| crystal | symmetry | case | measured | theory | remark | surface energy per unit area [J/m^2] |
|---|---|---|---|---|---|---|
| Hf3TiNb2N6 | C2/m | (100) surface, 13.4 Å film | - | PET-OMAD-S (machine-learned potential) | - | 1.21 |
| osbornite (titanium nitride) | - | (1 1 0) slab, 9.0 Å thick layer | - | LDA | doubtful: it includes the strain energy of another functional's geometry | 3.13 |
| epsilon-Ag3Sn | - | (0 0 1) slab, 10.5 Å thick layer | - | optB88-vdW | - | 0.83 |
| CaBe2As2 | P-3m1, No. 164 | (11-20) slab, 3.9 Å thick layer | - | PBEsol | - | 0.70 |
| Y2Si3N4O3 | P-421m, No. 113 | (1 0 0) slab, 11.4 Å thick layer | - | r2SCAN | doubtful: it includes the strain energy of another functional's geometry | 2.76 |
| titanium monosilicide | Cmmm, No. 65 | (1 0 0) slab, 10.8 Å thick layer | - | SevenNet-l3i5 (machine-learned potential) | - | 1.41 |
| MgAl2N2 | R-3m, No. 166 | (11-20) slab, 4.5 Å thick layer | - | PET-OMat-S (machine-learned potential) | - | 1.84 |
| awaruite (Ni3Fe) | - | (1 1 1) slab, 4.1 Å thick layer | - | vdW-DF-C09 | doubtful: it includes the strain energy of another functional's geometry | 2.82 |
| La2Al2I | P63/mmc, No. 194 | (11-20) slab, 4.4 Å thick layer | - | r2SCAN+SOC | doubtful: it includes the strain energy of another functional's geometry | 0.93 |
| ZrPtGe2 | Pmn21, No. 31 | (1 0 0) slab, 4.1 Å thick layer | - | PBE | - | 1.06 |
| L10 NiFe | P4/mmm, No. 123 | (1 1 0) slab, 10.5 Å thick layer | - | WC | doubtful: it includes the strain energy of another functional's geometry | 2.75 |
| alpha-Ga2O3 | R-3c | (0001) surface, 11.2 Å film | - | PBE | doubtful: it includes the strain energy of another functional's geometry | 1.57 |
| indium antimonide-I | - | (1 1 0) slab, 14.1 Å thick layer | - | PBE+D3 | doubtful: it includes the strain energy of another functional's geometry | 0.50 |
| SbAs | R3m | (11-20) surface, 10.1 Å film | - | r2SCAN+D4 | doubtful: it includes the strain energy of another functional's geometry | 0.64 |
| CoZn | P63/mmc, No. 194 | (10-10) slab, 4.5 Å thick layer | - | PET-OMat-S (machine-learned potential) | - | 1.12 |
| Cs2PdI6 | I4/mmm, No. 139 | (1 0 0) slab, 8.9 Å thick layer | - | PBEsol | - | 0.12 |
| Co2Cu | P-3m1, No. 164 | (10-10) slab, 6.4 Å thick layer | - | MEAM (force field) | - | 1.85 |
| InGaAsSb | R3m | (11-20) surface, 4.3 Å film | - | PBEsol | - | 0.35 |
| Hf4Al2CN | P-3m1, No. 164 | (11-20) slab, 8.0 Å thick layer | - | PET-OMat-S (machine-learned potential) | - | 1.99 |
| zinc-blende gallium phosphide | F-43m, No. 216 | (1 1 0) slab, 11.7 Å thick layer | surface energy 1.9 J/m² (zinc-blende, (110) face) | PET-MAD-S 1.6 (machine-learned potential) | - | 0.88 |
| BaCr2As2 | I4/mmm, No. 139 | (1 0 1) slab, 11.8 Å thick layer | - | PBEsol | not the ground state; doubtful: it includes the strain energy of another functional's geometry | 1.03 |
| SnPtS4 | Imma | (110) surface, 10.2 Å film | - | LDA | doubtful: it includes the strain energy of another functional's geometry | 0.70 |
| rhombohedral GST124 | - | (10-11) slab, 7.5 Å thick layer | - | PBE | - | 0.21 |
| TaMoO4 | P21/c, No. 14 | (0 0 1) slab, 5.0 Å thick layer | - | PBE | - | 1.23 |
| ordered In0.75Ga0.25As | Cm, No. 8 | (0 1 0) slab, 6.3 Å thick layer | - | PET-OMAD-S (machine-learned potential) | - | 0.56 |
| B1 zirconium nitride | - | (0 0 1) slab, 13.7 Å thick layer | - | optB88-vdW | doubtful: it includes the strain energy of another functional's geometry | 1.65 |
| Cs2PtC2 | P-3m1, No. 164 | (11-20) slab, 11.5 Å thick layer | - | r2SCAN | - | 0.30 |
| ordered Ga0.5Al0.5P0.5Sb0.5 | R3m, No. 160 | (11-20) slab, 8.2 Å thick layer | - | PBEsol | - | 0.55 |
| Sc2GaN3 | I4/mmm, No. 139 | (1 1 0) slab, 8.8 Å thick layer | - | PBE | doubtful: it includes the strain energy of another functional's geometry | 0.92 |
| TiGeSi | Fdd2 | (010) surface, 6.5 Å film | - | PET-OMat-S (machine-learned potential) | - | 1.53 |
| vacancy-ordered double perovskite Rb2TiCl6 | Fm-3m | (111) surface, 5.9 Å film | - | PBEsol | doubtful: it includes the strain energy of another functional's geometry | 0.13 |
| HfPtSi | Pnma, No. 62 | (0 1 0) slab, 3.9 Å thick layer | - | LDA | doubtful: it includes the strain energy of another functional's geometry | 2.43 |